With PBEsol, we obtain for KBa3Ir2Ta2O12 in Pn-3m a shear modulus μ of 99 GPa and a Young's modulus E of 254 GPa.

Calculations on CaEr₃Ir₇Si₇ (calcium erbium iridium silicide) in P4/nmm with r2SCAN yield a shear modulus μ of 96 GPa and a Young's modulus E of 235 GPa.

With r2SCAN, we obtain for CaMo₃Se₄ (calcium molybdenum selenide) in P1̄ a shear modulus μ of 29 GPa and a Young's modulus E of 72 GPa.

With r2SCAN+rVV10, we obtain for L21 Ru₂VGa a shear modulus μ of 135 GPa and a Young's modulus E of 347 GPa.

Calculations on Li₅Zr₆PtCu₂₄ intermetallic in P4̄m2 with PBEsol yield a shear modulus μ of 59 GPa and a Young's modulus E of 154 GPa.

With r2SCAN+rVV10, we obtain for CdIn2Sn2Se2S6 in Imm2 a shear modulus μ of 24 GPa and a Young's modulus E of 64 GPa.

With r2SCAN, we obtain for Hf₂BP in P6₃/mmc a shear modulus μ of 107 GPa and a Young's modulus E of 262 GPa.

With r2SCAN+U, we obtain for Cu₂ThO₄ (copper thorium oxide) in I4₁/a a shear modulus μ of 63 GPa and a Young's modulus E of 169 GPa.

Calculations on Hf2Ta4C5 in C2 with r2SCAN yield a shear modulus μ of 178 GPa and a Young's modulus E of 434 GPa.

Calculations on Sc₈InS₄ (scandium indium sulfide) in I4/m with r2SCAN yield a shear modulus μ of 43 GPa and a Young's modulus E of 109 GPa.

With r2SCAN+rVV10, we obtain for Nb4Co5Sb5 in I-4 a shear modulus μ of 85 GPa and a Young's modulus E of 216 GPa.

With r2SCAN, we obtain for Th₃Si₄ (thorium silicide) in Immm a shear modulus μ of 52 GPa and a Young's modulus E of 133 GPa.